Calculated properties

Crystal  System  Theory  Remark  Standard Gibbs energy change at 25 °C [kJ/mol]
aqueous conversion of [Cd(C2H8N2)(OH)(H2O)2]⁺ (distorted trigonal bipyramidal, singlet, ligand bound by 2 amine N) to [Cd(C2H8N2)(OH)]⁺ (trigonal planar, singlet, ligand bound by 2 amine N)  balanced by liquid water; ligand, in any protonation state: ethylenediamine  ωB97M-V/SMD//B3LYP-D4 with no outer waters  not checked against measurements  12.9
aqueous conversion of [Bi(NH3)3(H2O)5]³⁺ (distorted dodecahedral, singlet) to [Bi(NH3)3(H2O)2]³⁺ (square pyramidal, singlet)  balanced by liquid water  PBE0-D3(BJ)/SMD//B3LYP-D4 with no outer waters  not checked against measurements  -5.7
aqueous conversion of [Pt(C5H7O2)(OH)3(H2O)2] (octahedral, singlet, ligand bound by 1 C) to [Pt(C5H7O2)(OH)3(H2O)] (octahedral, singlet, ligand bound by 2 carbonyl O)  balanced by liquid water; ligand, in any protonation state: acetylacetonate  ωB97M-V/SMD//B3LYP-D4 with 12 explicit outer waters and a learned potential's vibrations  not checked against measurements; unsure by about 10 kJ/mol  1.0
aqueous conversion of [Fe(C7H6N2)(H2O)5]³⁺ (octahedral, sextet, ligand bound by 1 ring N, protonated at ring N) to [Fe(C7H6N2)(H2O)6]³⁺ (pentagonal bipyramidal, sextet, ligand bound by 1 ring N, protonated at ring N)  balanced by liquid water; ligand, in any protonation state: benzimidazole  ωB97M-V/SMD//B3LYP-D4 with no outer waters  not checked against measurements  46.4
aqueous conversion of [Ba(H2PO4)(H2O)8]⁺ (capped square antiprismatic, singlet, ligand bound by 1 phosphoryl O, protonated at phosphoryl O ×2) to [Ba(H2PO4)(H2O)6]⁺ (square antiprismatic, singlet, ligand bound by 1 phosphoryl O and 1 phosphoryl OH, protonated at coordinated phosphoryl O and phosphoryl O)  balanced by liquid water; ligand, in any protonation state: phosphate  LC-ωPBE-D3(BJ)/SMD//B3LYP-D4 with no outer waters  not checked against measurements  -24.5
aqueous conversion of [Sn(C6H4O2)2(H2O)2] (distorted octahedral, singlet, ligand bound by 4 phenolic O) to [Sn(C6H4O2)(C6H5O2)(OH)(H2O)2] (octahedral, singlet, ligand bound by 3 phenolic O, protonated at phenolic O)  balanced by liquid water; ligand, in any protonation state: catecholate  r2SCAN-D4/SMD//B3LYP-D4 with no outer waters  not checked against measurements  15.7
the aqueous conversion of [Sn(C2H3O2)2(H2O)2] (seesaw, singlet, ligand bound by 2 carboxyl O) to [Sn(C2H3O2)2(H2O)] (pyramidal, with the ion at the apex, singlet, ligand bound by 3 carboxyl O)  balanced by liquid water; ligand, in any protonation state: acetate  ωB97M-V/SMD//B3LYP-D4 with 12 explicit outer waters and a learned potential's vibrations  not checked against measurements; unsure by about 10 kJ/mol  11.0
aqueous conversion of [Hg(CH2N5)(OH)(H2O)] (T-shaped, singlet, ligand bound by 1 ring N) to [Hg(CH2N5)(OH)] (linear, singlet, ligand bound by 1 ring N)  balanced by liquid water; ligand, in any protonation state: 5-aminotetrazolate  LC-ωPBE-D3(BJ)/SMD//B3LYP-D4 with no outer waters  not checked against measurements  -8.3
the aqueous conversion of [Sn(NH3)(H2O)4]²⁺ (roughly square pyramidal, singlet) to [Sn(NH3)(H2O)3]²⁺ (seesaw, singlet)  balanced by liquid water  LC-ωPBE-D3(BJ)/SMD//B3LYP-D4 with no outer waters  not checked against measurements  -5.7
aqueous conversion of [Hf(H2P2O7)(OH)2(H2O)4] (capped trigonal prismatic, singlet, ligand bound by 1 phosphoryl O, protonated at phosphoryl O ×2) to [Hf(HP2O7)(OH)(H2O)3] (pentagonal bipyramidal, singlet, ligand bound by 3 phosphoryl O, protonated at phosphoryl O)  balanced by liquid water; ligand, in any protonation state: pyrophosphate  ωB97M-V/SMD//B3LYP-D4 with no outer waters  not checked against measurements  -18.3
aqueous conversion of [Sc(C4H5O6)(H2O)6]²⁺ (dodecahedral, singlet, ligand bound by 1 alcohol OH and 1 carboxyl O, protonated at alcohol O, carboxyl O and coordinated alcohol O) to [Sc(C4H5O6)(H2O)7]²⁺ (square antiprismatic, singlet, ligand bound by 1 carboxyl O, protonated at alcohol O ×2 and carboxyl O)  balanced by liquid water; ligand, in any protonation state: L-tartrate  PBE0-D3(BJ)/SMD//B3LYP-D4 with no outer waters  not checked against measurements  7.6
aqueous conversion of [Cd(C6H5O7)(OH)(H2O)]²⁻ (roughly trigonal bipyramidal, singlet, ligand bound by 1 alcohol OH and 2 carboxyl O, protonated at coordinated alcohol O) to [Cd(C6H5O7)(OH)(H2O)2]²⁻ (trigonal bipyramidal, singlet, ligand bound by 1 alcohol OH and 1 carboxyl O, protonated at coordinated alcohol O)  balanced by liquid water; ligand, in any protonation state: citrate  LC-ωPBE-D3(BJ)/SMD//B3LYP-D4 with no outer waters  not checked against measurements  21.4
aqueous conversion of [Ti(C6H13NO3)(OH)2] (octahedral, singlet, ligand bound by 2 alcohol O, 1 alcohol OH and 1 amine N, protonated at coordinated alcohol O) to [Ti(C6H12NO3)(OH)] (trigonal bipyramidal, singlet, ligand bound by 3 alcohol O and 1 amine N)  balanced by liquid water; ligand, in any protonation state: triethanolamine  ωB97M-V/SMD//B3LYP-D4 with 12 explicit outer waters and a learned potential's vibrations  not checked against measurements; unsure by about 10 kJ/mol  2.0
the aqueous conversion of [La(H3SiO4)(OH)(H2O)6]⁺ (square antiprismatic, singlet, ligand bound by 1 O, protonated at O ×3) to [La(H3SiO4)(OH)(H2O)5]⁺ (capped trigonal prismatic, singlet, ligand bound by 1 O, protonated at O ×3)  balanced by liquid water; ligand, in any protonation state: silicate  r2SCAN-D4/SMD//B3LYP-D4 with no outer waters  not checked against measurements  10.2
aqueous conversion of [Cd(C5H7O2)(OH)(H2O)2] (distorted trigonal bipyramidal, singlet, ligand bound by 2 carbonyl O) to [Cd(C5H7O2)(OH)] (trigonal planar, singlet, ligand bound by 2 carbonyl O)  balanced by liquid water; ligand, in any protonation state: acetylacetonate  ωB97M-V/SMD//B3LYP-D4 with no outer waters  not checked against measurements  15.4
aqueous conversion of [In(C3H4N2)2(OH)(H2O)3]²⁺ (octahedral, singlet, ligand bound by 2 ring N, protonated at ring N ×2) to [In(C3H4N2)2(OH)(H2O)2]²⁺ (trigonal bipyramidal, singlet, ligand bound by 2 ring N, protonated at ring N ×2)  balanced by liquid water; ligand, in any protonation state: pyrazole  LC-ωPBE-D3(BJ)/SMD//B3LYP-D4 with no outer waters  not checked against measurements  15.8
aqueous conversion of [Cr(C6H4O2)(OH)(H2O)3] (octahedral, quartet, ligand bound by 2 phenolic O) to [Cr(C6H5O2)(OH)2(H2O)3] (octahedral, quartet, ligand bound by 1 phenolic O, protonated at phenolic O)  balanced by liquid water; ligand, in any protonation state: catecholate  PBE0-D3(BJ)/SMD//B3LYP-D4 with no outer waters  not checked against measurements  26.5
aqueous conversion of [Mg(NO3)(OH)(H2O)4] (octahedral, singlet, ligand bound by 1 O) to [Mg(NO3)(OH)(H2O)3] (trigonal bipyramidal, singlet, ligand bound by 1 O)  balanced by liquid water; ligand, in any protonation state: nitrate  PBE0-D3(BJ)/SMD//B3LYP-D4 with no outer waters  not checked against measurements  6.6
aqueous conversion of [FeBr(H2O)5]⁺ (octahedral, quintet) to [FeBr(H2O)4]⁺ (trigonal bipyramidal, quintet)  balanced by liquid water  r2SCAN-D4/SMD//B3LYP-D4 with no outer waters  not checked against measurements  8.2
the aqueous conversion of [WO2(C3H3O4)2(OH)]⁻ (distorted octahedral, singlet, ligand bound by 3 carboxyl O, protonated at carboxyl O ×2) to [WO2(C3H2O4)(C3H3O4)]⁻ (octahedral, singlet, ligand bound by 4 carboxyl O, protonated at carboxyl O)  balanced by liquid water; ligand, in any protonation state: malonate  ωB97M-V/SMD//B3LYP-D4 with no outer waters  not checked against measurements  -4.2
aqueous conversion of [Fe(C4H2O4)(H2O)4]⁺ (octahedral, sextet, ligand bound by 2 carboxyl O) to [Fe(C4H3O4)(OH)(H2O)4]⁺ (octahedral, sextet, ligand bound by 1 carboxyl O, protonated at carboxyl O)  balanced by liquid water; ligand, in any protonation state: maleate  PBE0-D3(BJ)/SMD//B3LYP-D4 with no outer waters  not checked against measurements  5.7
aqueous conversion of [Y(C2H4O7P2)(H2O)4]⁻ (capped trigonal prismatic, singlet, ligand bound by 3 phosphoryl O, protonated at alcohol O) to [Y(C2H5O7P2)(OH)(H2O)6]⁻ (square antiprismatic, singlet, ligand bound by 1 phosphoryl O, protonated at alcohol O and phosphoryl O)  balanced by liquid water; ligand, in any protonation state: 1-hydroxyethane-1,1-diphosphonate  ωB97M-V/SMD//B3LYP-D4 with 12 explicit outer waters and a learned potential's vibrations  not checked against measurements; unsure by about 10 kJ/mol  1.0
the aqueous conversion of [TiO(C2H4O2)2(H2O)3]²⁺ (distorted octahedral, singlet, ligand bound by 2 carboxyl O, protonated at carboxyl O ×2) to [Ti(C2H3O2)(C2H4O2)(OH)(H2O)3]²⁺ (pentagonal bipyramidal, singlet, ligand bound by 3 carboxyl O, protonated at carboxyl O)  balanced by liquid water; ligand, in any protonation state: acetate  PBE0-D3(BJ)/SMD//B3LYP-D4 with no outer waters  not checked against measurements  10.1
the aqueous conversion of [Hg(C2H4NO2)(OH)(H2O)] (distorted seesaw, singlet, ligand bound by 1 amine N and 1 carboxyl O) to [Hg(C2H4NO2)(OH)] (T-shaped, singlet, ligand bound by 1 amine N and 1 carboxyl O)  balanced by liquid water; ligand, in any protonation state: glycinate  PBE0-D3(BJ)/SMD//B3LYP-D4 with no outer waters  not checked against measurements  -5.6